Compound	Space group	System	Functional	Remark	e²qQ/h of ²⁷Al [MHz]	net unpaired spin inside the atomic Voronoi polyhedron [electrons]
wurtzite AlN	P63mc	B on Al's site next to interstitial N, charge +1, spin 1, about Cs symmetry, nucleus: Al with 4 N at 1.84 to 2.02 Å, 2.02 Å from the atom with the most spin	PBEsol on HSE06 geometries	the ground state is unsure	18.3	0.028
theta-Al2O3	C2/m	Ga on Al's site next to Mg on Al's site, charge +1, spin 1, on the Al site with 4 O at a mean 1.77 Å and the Al site with 6 O at a mean 1.93 Å, about C1 symmetry, nucleus: Al with 4 O at 1.73 to 1.83 Å, 1.83 Å from the atom with the most spin	PBEsol on HSE06 geometries	-	7.92	-0.002